compound	case	theory	remark	log base 10 of the per-second reaction rate constant of the adsorbed species at 25 °C	log base 10 of the per-second reaction rate constant of the adsorbed species at 250 °C	log base 10 of the per-second reaction rate constant of the adsorbed species at 600 °C
β-Si3N4(0001) with 6.0 OH and 6.0 NH per nm²	etch step (*N)Si(OH)3 + H2O(g) + H2O(g) → *NH + H2O(g) + Si(OH)4(g) (H2O breaking the last Si-N back bond, with a second H2O as the proton's relay; once the site has reacted with 2 H2O), 1.50 nm² cell	transition-state theory on HSE06-D3(BJ)//r2SCAN+rVV10 with a CCSD(T) cluster correction	r2SCAN+rVV10 missed its lab check on barriers; a higher saddle may lie on the way; the reference surface relaxed to a lower form; the surface is metastable, as it has a lower form	-24.7	-9.7	-1.8